[r2SCAN] SnSrSiO5 (C2/c): EFG Vzz (Si) = -0.82 ×10²¹ V/m², EFG asymmetry parameter η at the Si site = 0.44
[r2SCAN] Al7Au3Tb (R-3c): E_form = -0.6 eV/atom
[r2SCAN] Zr2Au3Al5 (Cmc21): DOS at EF with SOC = 0.27 per eV per atom
[r²SCAN+rVV10] AlCsP2SeS6 (C2): conduction-band effective mass = 1.50 m₀
[r2SCAN] Ga2Au8Cu3 (P2/m): ε1 at 633 nm = -17, imaginary dielectric function ε2(633 nm) = 7.5
[r²SCAN+rVV10] C3H6N8Na2O4 (P-1): average net Bader charge per Na atom = 0.89 e, average net Bader charge per C atom = 1.01 e, average net Bader charge per O atom = -1.26 e, average net Bader charge per N atom = -0.44 e, average net Bader charge per H atom = 0.62 e
[r²SCAN+rVV10] C18H16ClNO (P21): distance to the convex hull = 269 meV atom⁻¹, cohesive energy per atom = 5.02 eV/atom, mass density = 1.39 g cm⁻³
[HSE06] ZnGeTeO6 (P-31c): calculated Eg = 4.0 eV